Relaxed structures from a DFT study of Ir(acac)3 adsorbed on Ir(111) precovered with 1.2 acac per nm²

They can include metastable forms and reference structures, such as a clean host or a free molecule. Learned potentials proposed many of the starting structures, and made any amorphous part.

A slab (C25H35Ir151O10), relaxed in rev-vdW-DF2 with the first 100 atoms held:
221
Lattice="13.643 0 0 -6.8215 11.8152 0 0 0 35" pbc="T T F"
Ir 1.364 0.788 6
Ir 4.093 0.788 6
Ir 6.821 0.788 6
Ir 9.55 0.788 6
Ir 12.279 0.788 6
Ir 0 3.151 6
Ir 2.729 3.151 6
Ir 5.457 3.151 6
Ir 8.186 3.151 6
Ir 10.914 3.151 6
Ir -1.364 5.514 6
Ir 1.364 5.514 6
Ir 4.093 5.514 6
Ir 6.822 5.514 6
Ir 9.55 5.514 6
Ir -2.729 7.877 6
Ir 0 7.877 6
Ir 2.729 7.877 6
Ir 5.457 7.877 6
Ir 8.186 7.877 6
Ir -4.093 10.24 6
Ir -1.364 10.24 6
Ir 1.364 10.24 6
Ir 4.093 10.24 6
Ir 6.822 10.24 6
Ir 0 0 8.228
Ir 2.729 0 8.228
Ir 5.457 0 8.228
Ir 8.186 0 8.228
Ir 10.914 0 8.228
Ir -1.364 2.363 8.228
Ir 1.364 2.363 8.228
Ir 4.093 2.363 8.228
Ir 6.822 2.363 8.228
Ir 9.55 2.363 8.228
Ir -2.729 4.726 8.228
Ir 0 4.726 8.228
Ir 2.729 4.726 8.228
Ir 5.457 4.726 8.228
Ir 8.186 4.726 8.228
Ir -4.093 7.089 8.228
Ir -1.364 7.089 8.228
Ir 1.364 7.089 8.228
Ir 4.093 7.089 8.228
Ir 6.821 7.089 8.228
Ir -5.457 9.452 8.228
Ir -2.729 9.452 8.228
Ir 0 9.452 8.228
Ir 2.729 9.452 8.228
Ir 5.457 9.452 8.228
Ir 0 1.575 10.456
Ir 2.729 1.575 10.456
Ir 5.457 1.575 10.456
Ir 8.186 1.575 10.456
Ir 10.914 1.575 10.456
Ir -1.364 3.938 10.456
Ir 1.364 3.938 10.456
Ir 4.093 3.938 10.456
Ir 6.822 3.938 10.456
Ir 9.55 3.938 10.456
Ir -2.729 6.301 10.456
Ir 0 6.301 10.456
Ir 2.729 6.301 10.456
Ir 5.457 6.301 10.456
Ir 8.186 6.301 10.456
Ir -4.093 8.665 10.456
Ir -1.364 8.665 10.456
Ir 1.364 8.665 10.456
Ir 4.093 8.665 10.456
Ir 6.821 8.665 10.456
Ir -5.457 11.027 10.456
Ir -2.729 11.027 10.456
Ir 0 11.027 10.456
Ir 2.729 11.027 10.456
Ir 5.457 11.027 10.456
Ir 1.364 0.788 12.684
Ir 4.093 0.788 12.684
Ir 6.821 0.788 12.684
Ir 9.55 0.788 12.684
Ir 12.279 0.788 12.684
Ir 0 3.151 12.684
Ir 2.729 3.151 12.684
Ir 5.457 3.151 12.684
Ir 8.186 3.151 12.684
Ir 10.914 3.151 12.684
Ir -1.364 5.514 12.684
Ir 1.364 5.514 12.684
Ir 4.093 5.514 12.684
Ir 6.822 5.514 12.684
Ir 9.55 5.514 12.684
Ir -2.729 7.877 12.684
Ir 0 7.877 12.684
Ir 2.729 7.877 12.684
Ir 5.457 7.877 12.684
Ir 8.186 7.877 12.684
Ir -4.093 10.24 12.684
Ir -1.364 10.24 12.684
Ir 1.364 10.24 12.684
Ir 4.093 10.24 12.684
Ir 6.822 10.24 12.684
Ir 8.189 0.017 14.926
Ir 10.927 0.001 14.889
Ir -1.343 2.354 14.908
Ir 4.078 2.357 14.911
Ir 6.832 2.367 14.927
Ir 9.55 2.372 14.915
Ir 0 4.721 14.885
Ir 2.735 4.713 14.904
Ir 5.449 4.706 14.932
Ir 8.185 4.714 14.91
Ir 10.91 4.718 14.896
Ir -1.366 7.11 14.898
Ir 1.366 7.091 14.881
Ir 4.094 7.085 14.883
Ir 6.819 7.081 14.895
Ir 9.552 7.082 14.873
Ir -5.455 9.458 14.894
Ir -2.715 9.466 14.927
Ir 0.002 9.466 14.908
Ir 2.736 9.459 14.873
Ir 5.465 9.467 14.891
Ir -6.808 11.812 14.906
Ir -1.359 11.812 14.926
Ir 2.728 0.005 14.979
Ir 1.363 2.363 14.966
Ir 10.927 1.566 17.045
Ir -0.015 6.32 17.028
Ir 6.807 8.6 17.05
Ir -0.031 1.583 17.149
Ir 5.46 1.596 17.063
Ir 8.19 1.568 17.139
Ir -1.378 3.949 17.058
Ir 6.78 3.94 17.12
Ir -2.731 6.295 17.065
Ir 5.436 6.301 17.069
Ir 8.188 6.326 17.06
Ir 2.754 6.353 17.051
Ir -4.094 8.614 17.058
Ir -1.369 8.633 17.133
Ir 1.41 8.655 17.056
Ir 4.098 8.674 17.077
Ir -2.72 11.021 17.13
Ir 2.768 11.012 17.056
Ir 2.702 1.564 17.155
Ir 4.03 3.885 17.229
Ir 1.313 4.027 17.159
Ir 9.562 3.953 17.166
Ir -5.439 10.939 17.159
Ir 0.027 11.023 17.155
Ir 5.469 11.064 17.174
H 7.072 9.443 19.145
C 6.222 11.404 19.143
O -0.22 0.986 19.205
O 2.735 2.095 19.238
C 3.164 3.474 19.199
C 2 4.43 19.189
H 2.388 5.47 19.22
C 7.431 10.5 19.163
O -2.527 11.248 19.223
O 8.521 1.614 19.303
C 9.433 3.845 19.312
O 7.044 4.184 19.261
O -0.945 8.687 19.297
C -0.137 10.966 19.293
H 0.187 6.409 19.483
C 8.197 4.621 19.563
H -4.195 8.703 19.578
C -0.012 9.515 19.553
H 0.697 11.513 19.744
C 9.296 2.465 19.808
H 10.3 4.338 19.771
C -1.427 11.489 19.776
C 0.789 4.378 19.98
H 4.625 4.809 20.041
H 4.867 9.968 19.975
H 4.251 11.632 20.017
C -5.148 10.55 20.147
H 5.067 3.1 20.158
C 4.228 3.801 20.231
H 7.46 6.53 20.213
H 1.471 8.051 20.153
C 5.149 11.017 20.154
H -1.048 5.434 20.324
C 0.028 5.641 20.255
H 9.252 6.351 20.31
H 2.016 9.752 20.26
C 8.287 5.843 20.436
C 1.163 9.074 20.393
C -4.428 9.283 20.493
Ir 1.199 1.57 20.587
O 0.314 3.356 20.57
H 11.145 2.109 20.811
O -4.799 11.572 20.811
H 6.146 1.232 21.015
C 10.064 2.107 21.045
H -3.501 9.496 21.036
C 5.39 0.431 21.069
H 8.553 8.662 21.12
H 3.804 3.76 21.246
H 0.37 6.042 21.227
H 5.518 11.127 21.186
H 4.4 0.849 21.279
H 9.779 1.113 21.413
H 8.202 5.516 21.49
H 0.849 9.107 21.455
H 9.905 2.867 21.827
O -0.242 1.129 21.923
H -1.121 11.57 21.887
O 2.523 2.128 22.003
C -0.103 1.291 23.191
C 2.273 2.083 23.263
H 11.884 0.013 23.669
H 11.528 1.744 23.765
C 1.057 1.713 23.854
H 4.298 1.836 23.915
H 3.748 3.516 23.871
C 12.294 0.984 23.981
C 3.439 2.49 24.125
H 1.008 1.762 24.941
H 12.485 0.973 25.06
H 3.199 2.439 25.193
